Computed values

DFT (PBEsol) gives Al5 Cu2 Ni2 Rh1 (Cm, #8) ([001]–[010] shear strain: +3%) a nearest-neighbor distance averaged over all atoms of 2.418 angstrom, a smallest first-neighbour distance of rhodium of 2.438 angstrom and a longest Rh bond length in the first coordination shell of 2.879 angstrom. DFT (PBE) predicts that CoNi4Si10 (I4/mmm) (+2% biaxial strain in the (001) plane, other dimensions held) has a nearest-neighbor distance averaged over all atoms of 2.365 angstrom, a smallest first-neighbour distance of silicon of 2.358 angstrom and a longest Si bond length in the first coordination shell of 2.766 angstrom. DFT (PBEsol) predicts that Ge2 Pd1 Pt1 (Pmm2, #25) (in the unit cell of PdNiGe$_2$) has a nearest-neighbor distance averaged over all atoms of 2.514 angstrom and a ⟨d⟩ from the Pt site to its 10 NNs of 2.663 angstrom. r2SCAN+D3(BJ) predicts that yttrium monobromide (YBr) (P$\bar{3}$m1, #164) (in the unit cell of YI) has a nearest-neighbor distance averaged over all atoms of 2.945 angstrom and a ⟨d⟩ from the Br site to its 3 NNs of 2.945 angstrom. DFT (PBE) gives a freestanding sheet of Bi4 S3 Se3 a nearest-neighbor distance averaged over all atoms of 2.724 angstrom, a vertical distance between the top and bottom atoms of 5.975 angstrom, a lattice constant a of 4.104 angstrom, a lattice constant b of 10.31 angstrom and an average distance from the Bi site to its first coordination shell of 2.792 angstrom. DFT (PBEsol) predicts that O9 Sr3 Ti2 Zr1 (P$\bar{3}$m1, #164) (+1.5% equibiaxial strain in (11$\bar{2}$0), other strain components zero) has a nearest-neighbor distance averaged over all atoms of 2.131 angstrom, a smallest first-neighbour distance of strontium of 2.759 angstrom and a longest Sr bond length in the first coordination shell of 2.977 angstrom. DFT (PBEsol) gives C2 Hf1 N3 Nb2 Zr2 (Imm2, #44) ([100] axis strained by +2.4%, remaining dimensions unchanged) a nearest-neighbor distance averaged over all atoms of 2.237 angstrom, a smallest first-neighbour distance of carbon of 2.201 angstrom and a longest C bond length in the first coordination shell of 2.340 angstrom. DFT (PBE) predicts that trigonal GaTaC₂ (P3m1, no. 156) (constrained to the GaVC₂ lattice) has a nearest-neighbor distance averaged over all atoms of 1.983 angstrom and a ⟨d⟩ from the Ta site to its 4 NNs of 2.018 angstrom. DFT (PBEsol) predicts that Ge1 Ni6 Si1 (P4/mmm, #123) (-3.6% equibiaxial strain in (001), other strain components zero) has a nearest-neighbor distance averaged over all atoms of 2.382 angstrom, a smallest first-neighbour distance of germanium of 2.382 angstrom and a longest Ge bond length in the first coordination shell of 2.455 angstrom. DFT (PBE) gives Al2O3 (C2/m) (on the lattice of Ga2O3) a nearest-neighbor distance averaged over all atoms of 1.862 angstrom and an average distance from the Al site to its first coordination shell of 1.957 angstrom. DFT (PBE) gives MnP-type nickel monosilicide ([100]–[001] shear strain: +6.75%) a nearest-neighbor distance averaged over all atoms of 2.275 angstrom, a smallest first-neighbour distance of nickel of 2.234 angstrom and a longest Ni bond length in the first coordination shell of 2.724 angstrom. DFT (PBEsol) predicts that KNa2Cl3 (Immm) (+3% uniaxial strain along [100], other dimensions held) has a nearest-neighbor distance averaged over all atoms of 2.849 angstrom, a smallest first-neighbour distance of potassium of 2.949 angstrom and a longest K bond length in the first coordination shell of 3.074 angstrom. DFT (PBE) predicts that a freestanding sheet of gallium selenide (GaSe) (in-plane uniaxial ε = +1.5%, ⊥ shortest lattice translation) has a nearest-neighbor distance averaged over all atoms of 2.484 angstrom, a vertical distance between the top and bottom atoms of 4.793 angstrom, a smallest first-neighbour distance of selenium of 2.497 angstrom, a longest Se bond length in the first coordination shell of 2.510 angstrom and an in-plane transverse strain of -0.320 %. DFT (PBEsol) predicts that FeGa (Pm-3m) (on the lattice of RuGa) has a nearest-neighbor distance averaged over all atoms of 2.590 angstrom and a ⟨d⟩ from the Fe site to its 8 NNs of 2.590 angstrom. DFT (PBEsol) gives Pt4 Sc1 Zr1 (F$\bar{4}$3m, #216) (in the unit cell of ScZrIr$_4$) a nearest-neighbor distance averaged over all atoms of 2.740 angstrom and a ⟨d⟩ from the Pt site to its 6 NNs of 2.593 angstrom. DFT (PBE) gives Al2 As1 P1 (P3m1, #156) (in the unit cell of Ga$_2$PAs) a nearest-neighbor distance averaged over all atoms of 2.416 angstrom and a ⟨d⟩ from the Al site to its 4 NNs of 2.436 angstrom. DFT (PBE) gives Ga1 In1 N3 Sc1 (P3m1, #156) ([1$\bar{1}$00] axis strained by +2.25%, remaining dimensions unchanged) a nearest-neighbor distance averaged over all atoms of 2.059 angstrom, a smallest first-neighbour distance of indium of 2.151 angstrom and a longest In bond length in the first coordination shell of 2.205 angstrom. DFT (PBEsol) gives YRe2SiC (Cmcm) (+1.2% shear strain between [010] and [001]) a nearest-neighbor distance averaged over all atoms of 2.195 angstrom, a smallest first-neighbour distance of yttrium of 2.699 angstrom and a longest Y bond length in the first coordination shell of 2.707 angstrom. DFT (PBEsol) gives Ga2 N5 Sc3 (R$\bar{3}$m, #166) (in the unit cell of Sc$_3$In$_2$N$_5$) a nearest-neighbor distance averaged over all atoms of 2.264 angstrom and a ⟨d⟩ from the Ga site to its 6 NNs of 2.244 angstrom. DFT (PBE) predicts that As2 Mn2 Sr1 (P$\bar{3}$m1, #164) (+1.6% equibiaxial strain in (0001), other strain components zero) has a nearest-neighbor distance averaged over all atoms of 2.597 angstrom, a smallest first-neighbour distance of strontium of 3.190 angstrom and a longest Sr bond length in the first coordination shell of 3.190 angstrom. DFT (PBEsol) gives a freestanding sheet of Mo1 Te4 W1 a nearest-neighbor distance averaged over all atoms of 2.708 angstrom, a vertical distance between the top and bottom atoms of 3.617 angstrom, a lattice constant a of 3.494 angstrom, a lattice constant b of 6.053 angstrom and a ⟨d⟩ from the Te site to its 3 NNs of 2.709 angstrom. DFT (PBE) gives monoclinic Cr$_3$Te$_4$ (-3% equibiaxial strain in (010), other strain components zero) a nearest-neighbor distance averaged over all atoms of 2.708 angstrom, a smallest first-neighbour distance of tellurium of 2.686 angstrom and a longest Te bond length in the first coordination shell of 2.813 angstrom. DFT (PBEsol) gives gamma-aluminum hydride ([100] axis strained by +2%, remaining dimensions unchanged) a nearest-neighbor distance averaged over all atoms of 1.723 angstrom, a smallest first-neighbour distance of hydrogen of 1.714 angstrom and a longest H bond length in the first coordination shell of 1.764 angstrom. r2SCAN meta-GGA gives Pd1 Si1 W1 (Cm, #8) (in the unit cell of WGeSi) a nearest-neighbor distance averaged over all atoms of 2.546 angstrom and a ⟨d⟩ from the Pd site to its 10 NNs of 2.708 angstrom. PBE+D3(BJ) predicts that Mo3ReS7Se (P3m1) (+2% biaxial strain in the (0001) plane, other dimensions held) has a nearest-neighbor distance averaged over all atoms of 2.419 angstrom, a smallest first-neighbour distance of rhenium of 2.390 angstrom and a longest Re bond length in the first coordination shell of 2.390 angstrom. DFT (PBEsol) predicts that TaNb3Mo2 (P-3m1) (+2.25% shear strain between [0001] and [1-100]) has a nearest-neighbor distance averaged over all atoms of 2.753 angstrom, a smallest first-neighbour distance of niobium of 2.747 angstrom and a longest Nb bond length in the first coordination shell of 2.823 angstrom. r2SCAN meta-GGA predicts that shcherbinaite (vanadium pentoxide) (+3% equibiaxial strain in (100), other strain components zero) has a nearest-neighbor distance averaged over all atoms of 1.702 angstrom, a smallest first-neighbour distance of oxygen of 1.589 angstrom and a longest O bond length in the first coordination shell of 2.090 angstrom. DFT (PBE) gives Ni1 Si2 Zr1 (Pmn2$_1$, #31) ([001] axis strained by +3%, remaining dimensions unchanged) a nearest-neighbor distance averaged over all atoms of 2.468 angstrom, a smallest first-neighbour distance of nickel of 2.362 angstrom and a longest Ni bond length in the first coordination shell of 2.828 angstrom. DFT (PBEsol) predicts that Pb4S3Se (R-3m) (-4.5% biaxial strain in the (0001) plane, other dimensions held) has a nearest-neighbor distance averaged over all atoms of 2.877 angstrom, a smallest first-neighbour distance of selenium of 2.948 angstrom and a longest Se bond length in the first coordination shell of 2.948 angstrom. DFT (PBEsol) gives Li2O (Fm-3m) (+1.6% biaxial strain in the (111) plane, other dimensions held) a nearest-neighbor distance averaged over all atoms of 1.986 angstrom, a smallest first-neighbour distance of oxygen of 1.986 angstrom and a longest O bond length in the first coordination shell of 2.014 angstrom. DFT-LDA gives Mg2SnGeO6 (R3) (+6.75% shear strain between [1-100] and [0001]) a nearest-neighbor distance averaged over all atoms of 1.930 angstrom, a smallest first-neighbour distance of oxygen of 1.850 angstrom and a longest O bond length in the first coordination shell of 2.321 angstrom. DFT (PBEsol) gives hcp hafnium (P6$_3$/mmc, #194) (remark: doubtful) a nearest-neighbor distance averaged over all atoms of 3.099 angstrom and a ⟨d⟩ from the Hf site to its 12 NNs of 3.133 angstrom.